First-principles data

Within Boltzmann equation in PET-MAD, on a structure that the potential relaxed and DFT didn't, rhombohedral aluminium orthoborate (AlBO<sub>3</sub>) (R-3c) (temperature: 300) is found to have a share of the lattice thermal conductivity that is tunnelling between modes at 300 K by the Boltzmann equation in a learned potential of 1 %, a share of the heat-carrying phonons' scattering that is by four-phonon collisions at 300 K by the Boltzmann equation in a learned potential of 4 %, a free path beyond which half of the heat is carried at 300 K by the Boltzmann equation in a learned potential of 36.7 nm, a lattice thermal conductivity along a at 300 K by the Boltzmann equation in a learned potential of 41.02 W/(m K), a lattice thermal conductivity along b at 300 K by the Boltzmann equation in a learned potential of 41.02 W/(m K) and a lattice thermal conductivity along c at 300 K by the Boltzmann equation in a learned potential of 39.73 W/(m K).